Calculations on a Ga atom (bonded to 5 O; to 4 O without the defect; 3.21 Å from the defect) at an O vacancy holding one H (charge -1; as H on metal; the missing O was bonded to 1 In, 1 Ga and 1 Zn; nearest metals In at 1.5 Å, Ga at 1.6 Å, Ga at 2.6 Å, Ga at 3.5 Å and Ga at 3.6 Å) in amorphous InGaZnO4 with r²SCAN (remark: not checked against measurements; a learned potential made the glass; the structure isn't a minimum in HSE06; metals trap two of the electrons, and in HSE06 such forms are almost never as stable as charge +1; without the cell's charged background, about 0.2 eV higher per unit of positive charge; with the core hole its sign may differ) yield an initial-state chemical shift of the Ga 1s binding energy from its mean in the defect-free film of -0.50 eV and an initial-state Ga 1s core-level shift (CLS) from the same atom's binding energy in the pristine structure of -0.58 eV.